crystal; system; functional; remark; log10 of the backward rate constant (s⁻¹) at 250 °C; log10 of the reactive sticking probability at 250 °C
amorphous HfO2 surface bearing 6.7 OH groups per nm²; "reaction O-H* + Hf(OiPr)4 → O-Hf(OiPr)3* + iPrOH (Hf(OiPr)4 = tetraisopropoxohafnium) at a full inhibitor layer of bis(dimethylamino)dimethylsilane (bound by SiMe2(NMe2)2 + H* → SiC4H12N* + C2H7N; 1.7 per nm²), surface cell area 1.19 nm², p = 10 Pa"; transition-state theory on ωB97M-V//r2SCAN+rVV10; "not checked against measurements; a surface atom is drawn up, over an unknown barrier; from a constrained structure, not a true saddle; one patch of a glass that a learned potential made; the top may be a constrained point on the way into the layer; with estimated vibrations"; 8.3; -11.5